Simulation summary

orthorhombic rhodium oxyhydroxide (RhO(OH)) in Pmn2₁ | r2SCAN+rVV10 | formation enthalpy -1.06 eV per atom
rhombohedral Sn₂NaP₂ in R3̄m | r²SCAN | formation enthalpy -0.28 eV per atom